DFT results

With r²SCAN+rVV10, we obtain for triethylaluminium adsorbed on SiOCH, modeled as methylated amorphous SiO₂ with 2.8 Si-CH₃ and 1.4 OH per nm² (1.45 nm² cell) (remark: one patch of a glass that a learned potential made; the slab may have a lower form) a shortest distance from the molecule's Al to the surface's O of 2.02 Å and a net Bader charge of the adsorbed molecule of 0.03 e.